Formula  Space group  Case  Functional  Remark  Ionisation energy [eV]
KInS  Cmcm  (001) surface, 9.0 Å film  HSE06  -  4.04
RaSr2F6  I4/mmm  (100) surface, 6.3 Å film  r2SCAN  -  6.46
monoclinic Cs$_{2}$PbSn$_{2}$Te$_{4}$(0 1 0) surface  C2/m  thickness t = 6.6 Å  HSE03  -  4.31
Sb6Se4Te5  C2/m  sheet, 2 layers  HISS  -  5.13
rhombohedral Cl$_{6}$HfLi$_{2}$  R-3  two-dimensional crystal, 3L  vdW-DF2  -  8.46
ordered PtS$_{0.5}$Se$_{1.5}$  -  two-dimensional crystal  HSE06  doubtful  6.41
LaBiO2Se  P21/m  (110) surface, 10.3 Å film  TASK  -  5.11
MgSnN2  Pna21  (100) surface, 5.9 Å film  HSE06  -  5.48
Ga2NP  Pmc21  (110) surface, 9.1 Å film  r2SCAN+D3(BJ)-ATM  -  5.54
GeK$_{2}$MgSe$_{4}$  -  (100) surface slab, slab thickness of about 12 Å, indexed in the ordered cell, Se atoms nearest the surface replaced with S  HSE06  -  6.39
trigonal Al$_{3}$As$_{3}$InSb(11-20) surface  P3m1  thickness t = 10.4 Å  GAM  -  4.84
rhombohedral Cl$_{6}$LuNa$_{3}$(11-20) surface  R-3  thickness t = 14.0 Å  HSE06  -  8.03